Within r2SCAN, barium lanthanum magnesium oxide (BaLa2MgO5) (space group I4/mcm) is found to have a calculated VBM–CBM gap of 3.97 eV.
NiCo3Sb3S5 (space group R3) was studied in r2SCAN, where its average volume per atom equals 16.4 Å^3/atom.
Within r2SCAN, titanium nitride (Ti4N3) (space group C2/m) is found to have a calculated VBM–CBM gap of 0.00 eV.
Within r2SCAN, the (110) surface plane of Ta-W compound Ta3W2 (space group I4/mmm) is found to have a WF of 4.84 eV.